crystal, space group, system, theory, result
AlGa₃Pd₂Sc₃, P6̄, -, DFT-HSE06, calculated energy gap 0.00 eV
AlCu₅Ni₂Pt₂(100) surface, C2, slab thickness = 8.4 Å, r2SCAN+rVV10, electronic DOS in a window of about ±0.2 eV centered on the Fermi energy 0.549 states/eV per atom
Nb4AlC2P, P-6m2, "(11-20) surface, 6.4 Å film", DFT (LDA), work function Φ 3.73 eV
BiSbSeTe₂, -, two-dimensional crystal, HSE12s, calculated largest E_g near the Fermi energy 1.142 eV; calculated E_LUMO − E_HOMO 1.142 eV